Calculated properties

Si3C (R3m), (11-20) surface, 8.2 Å film | r²SCAN | density of states within about 0.2 eV of the Fermi energy: 0.208 states/eV per atom
LiZrTa(101̄0) (P6₃/mmc, #194), film thickness 16.5 Å | optB88-vdW | density of states within about 0.2 eV of the Fermi energy: 0.958 states/eV per atom
TiMoN2 (P-3m1), (10-10) surface, 9.8 Å film | BLYP | density of states within about 0.2 eV of the Fermi energy: 0.471 states/eV per atom
rock-salt ZrN (Fm-3m), (001) surface, 6.9 Å film | PBEsol | density of states within about 0.2 eV of the Fermi energy: 0.312 states/eV per atom
Pd₆Ge₂Si(101̄0) (P6̄2m, #189), film thickness 11.6 Å | PBE | density of states within about 0.2 eV of the Fermi energy: 0.314 states/eV per atom
alpha-AgF2 (Pbca), sheet, 1 layer | PBE+D3 | density of states within about 0.2 eV of the Fermi energy: 0.834 states/eV per atom
PdSn4 (Ccce), (001) surface, 6.5 Å film | PBE (remark: doubtful) | density of states within about 0.2 eV of the Fermi energy: 0.525 states/eV per atom
TiNbMo₂(010) (Imm2, #44), film thickness 4.5 Å | r²SCAN | density of states within about 0.2 eV of the Fermi energy: 1.306 states/eV per atom
YZrCl₂ (R3m, #160) | PBE+D3(BJ) | density of states within about 0.2 eV of the Fermi energy: 0.915 states/eV per atom | average band velocity magnitude at E_F: 0.955 10⁵ m/s
Heusler VMn₂Al(110) (Fm3̄m, #225), film thickness 4.1 Å | LDA (remark: doubtful) | density of states within about 0.2 eV of the Fermi energy: 0.920 states/eV per atom | degree of spin polarisation around E_F: -44.37 % | highest spin moment of any atom: 2.265 μ_B
titanium disilicide, (001)-oriented slab, roughly 9 Å in thickness, outermost Ti sites occupied by Ta | PBEsol | density of states within about 0.2 eV of the Fermi energy: 0.666 states/eV per atom
TaNbAsP(010) (Imm2, #44), film thickness 6.8 Å | PBE | density of states within about 0.2 eV of the Fermi energy: 0.636 states/eV per atom
fcc calcium(110), film thickness 17.4 Å | PBE+D3(BJ) | density of states within about 0.2 eV of the Fermi energy: 1.341 states/eV per atom
Pt₂SiGe(010) (Pmc2₁, #26), film thickness 12.2 Å | rev-vdW-DF2 | density of states within about 0.2 eV of the Fermi energy: 0.477 states/eV per atom
WPtPd (Imm2), (100) surface, 4.1 Å film | PBE | density of states within about 0.2 eV of the Fermi energy: 0.971 states/eV per atom
B20 NiSi (P213), (001) surface, 4.5 Å film | PBE (remark: doubtful) | density of states within about 0.2 eV of the Fermi energy: 0.413 states/eV per atom